Calculated properties

## aqueous-phase Si–O bond scission by H<sub>3</sub>PO<sub>4</sub> in the Si model cluster SiH<sub>2</sub>(SiH<sub>3</sub>)-OH, 3 further explicit waters, etchant at 1 mol/L, associative path
B3LYP-D4/C-PCM results
remark: this method missed its lab check
G(top) − G(bottom) at 25 °C for the two points that set the ωB97M-V barrier: 60.4 kJ mol⁻¹

## the aqueous cleavage of the Ge-Si bond of Ge(SiH3)2(OH)-SiH3 (a cluster model of SiGe) by F⁻, 3 further explicit waters, etchant at 1 mol/L, associative path
B3LYP-D4/C-PCM results
remark: this method missed its lab check; ωB97M-V's barriers for Ge and SiGe are far above those from measured etch rates
G(top) − G(bottom) at 25 °C for the two points that set the ωB97M-V barrier: 146.8 kJ mol⁻¹

## cleavage of the Al–N bond by HF in water for the Al(OH)<sub>2</sub>(H<sub>2</sub>O)-NHAl(OH)<sub>2</sub>(H<sub>2</sub>O) cluster model of AlN, 3 further explicit waters, etchant at 1 mol/L, a path on which the metal first binds the new group
B3LYP-D4/C-PCM results
remark: this method missed its lab check; the metal has fewer neighbors than in many solids, so may react far more easily than its film; the metal may hold too few waters; ωB97M-V's barriers on metals are below measured ones; forms with a further bridge, which can be much lower, were left out
G(top) − G(bottom) at 25 °C for the two points that set the ωB97M-V barrier: 56.3 kJ mol⁻¹

## Si–O bond cleavage in Si(OH)<sub>2</sub>F-OSi(OH)<sub>3</sub> (SiO<sub>2</sub> cluster model) by two HF molecules in aqueous solution, 3 further explicit waters, etchant at 1 mol/L, its parts already together, associative path
B3LYP-D4/C-PCM results
remark: this method missed its lab check
G(top) − G(bottom) at 25 °C for the two points that set the ωB97M-V barrier: 33.3 kJ mol⁻¹

## aqueous-phase W–O bond scission via O-attack of NH<sub>2</sub>OH on the WO<sub>3</sub> model cluster WO<sub>2</sub>(OH)-OWO<sub>2</sub>OH, 3 further explicit waters, etchant at 1 mol/L, a path on which the metal first binds the new group
B3LYP-D4/C-PCM results
remark: this method missed its lab check; rough, as its top isn't a saddle; B3LYP-D4 and ωB97M-V disagree, so the saddle may be misplaced; the metal has fewer neighbors than in many solids, so may react far more easily than its film; the metal may hold too few waters; ωB97M-V's barriers on metals are below measured ones; forms with a further bridge, which can be much lower, were left out
G(top) − G(bottom) at 25 °C for the two points that set the ωB97M-V barrier: 37.9 kJ mol⁻¹

## solution-phase oxidation by HO<sub>2</sub>⁻ of the Si–Sn linkage in SiH<sub>2</sub>(OH)–SnH<sub>3</sub> (a cluster mimicking SiGeSn, with water as solvent), 3 further explicit waters, etchant at 1 mol/L, multistep oxidation
B3LYP-D4/C-PCM results
remark: this method missed its lab check
G(top) − G(bottom) at 25 °C for the two points that set the ωB97M-V barrier: 23.5 kJ mol⁻¹

## aqueous-phase Si–H scission of SiH<sub>3</sub>-H by HF, 3 further explicit waters, etchant at 1 mol/L, associative path
B3LYP-D4/C-PCM results
remark: this method missed its lab check
G(top) − G(bottom) at 25 °C for the two points that set the ωB97M-V barrier: 95.9 kJ mol⁻¹

## aqueous cleavage of the Ti-O bond of Ti(OH)3-OSi(OH)3 (a cluster model of a silicate of Ti) by acid hydrolysis with H3O⁺, 3 further explicit waters, etchant at 1 mol/L, hydrolysis
B3LYP-D4/C-PCM results
remark: this method missed its lab check; the metal has fewer neighbors than in many solids, so may react far more easily than its film; the metal may hold too few waters; ωB97M-V's barriers on metals are below measured ones; forms with a further bridge, which can be much lower, were left out
G(top) − G(bottom) at 25 °C for the two points that set the ωB97M-V barrier: 35.8 kJ mol⁻¹